First-principles data

A neutral Ga vacancy in Zr4GaAl (P4/mcc) (24-atom cell) was studied in r²SCAN+SOC, where its density of states within about 0.4 eV of the Fermi level equals 1.019 states/eV per atom. Within AM05, La2Zn4Ge2CN (C2/m) is found to have a density of states within about 0.4 eV of the Fermi level of 0.269 states/eV per atom and an energy of mixing from LaZn2GeN and LaZn2GeC in the Cmcm structure of -5.080 meV/atom. Zn at the Pt position (site 2 of 3) in CoPt5Ni4 (No. 123) (dopant: Zn, 10%) was studied in r²SCAN, where its density of states within about 0.4 eV of the Fermi level equals 0.965 states/eV per atom, its spin polarisation near the Fermi level equals -57.89 %, its net spin moment of the cell equals 13.14 μB and its largest spin moment on one atom equals 2.124 μB. Within r²SCAN, Hf6Sn2Ge (No. 189) is found to have a density of states within about 0.4 eV of the Fermi level of 0.393 states/eV per atom.